Q: What does HSE give for a neutral Se vacancy (site 4 of 5) in Cd2Zn3Se5 (R3m) (40-atom cell)?
A: The calculated widest gap near the Fermi level is 1.758 eV and the calculated gap between filled and empty levels is 1.758 eV.

Task: estimate the HSE result for Al1 As4 Ga2 In1 (I-42m, no. 121).
Answer: calculated widest gap near the Fermi level 1.318 eV and calculated gap between filled and empty levels 1.318 eV

Task: estimate the HSE result for a neutral selenium self-interstitial in Hg1 Se1 Te5 Zn5 (Cm, no. 8) (36-site supercell).
Answer: calculated widest gap near the Fermi level 1.743 eV and calculated gap between filled and empty levels 1.743 eV

Task: estimate the HSE result for a neutral S vacancy (site 3 of 6) in NaYP2S6 (P-1) (40-atom cell).
Answer: calculated widest gap near the Fermi level 3.428 eV and calculated gap between filled and empty levels 3.428 eV